DFT results

r2SCAN ΔSCF on r2SCAN+rVV10 geometries gives an F atom (bonded to Ti of the surface) of reacted ClF3 (split into ClF2 (on O) and F (on Ti)) on pristine anatase TiO2(101) (surface coverage 0.86 nm⁻²) (remark: its lab check passed, but had no case like this; other products may be lower) a BE(F 1s) relative to E_vac of the surface prior to adsorption (single-line experimental calibration) of 689.38 eV.